First-principles data

We ran DFT (PBEsol) on Ga5BAs6 [Pmm2] and found that its calculated largest Eg near the Fermi energy is 0.482 eV and its calculated gap between the highest occupied and lowest unoccupied levels is 0.482 eV.

When a C atom occupying an As lattice site (C_As) (site 1 of 2) in trigonal Ga6P3As2Sb [P3m1] (site fraction 1/6) is calculated with DFT (PBE), the cell parameter a is 3.954 Å, the lattice constant c is 19.82 Å, the ⟨dNN⟩ (dopant site, 4-fold coordination) is 2.050 Å and the volume change per atom is -4.052 %.